First-principles data

With PBEsol, we obtain for AlN2Y in R3m, no. 160 (remark: doubtful: it includes the strain energy of another functional's geometry) a heat of formation of -1.27 eV atom⁻¹.